Calculations on nitrogen incorporated on the oxygen sublattice (NO) in c-In2O3 with r2SCAN with HSE06 band edges yield an unpaired electron number in the q = +3 state of 2, an unpaired electron number in the q = +2 state of 1, an unpaired electron number in the q = +1 state of 0.00, an unpaired electron number in the q = 0 state of 1 and an unpaired electron number in the q = -1 state of 0.00. Calculations on indium incorporated on the cadmium sublattice (InCd) in Zn2CdS3 in Cc with r2SCAN with HSE06 band edges (remark: further charges may be stable) yield an unpaired electron number in the q = +1 state of 0.00 and an unpaired electron number in the q = 0 state of 1. With r2SCAN with HSE06 band edges, we obtain for oxygen incorporated on the bismuth sublattice (OBi) in antiperovskite BiCa3N in Pm-3m an unpaired electron number in the q = +1 state of 0.00 and an unpaired electron number in the q = 0 state of 1. With r2SCAN+rVV10 with HSE06 band edges, we obtain for sodium incorporated on the tungsten sublattice (NaW) in 2H-WSe2 in P63/mmc an unpaired electron number in the q = 0 state of 1.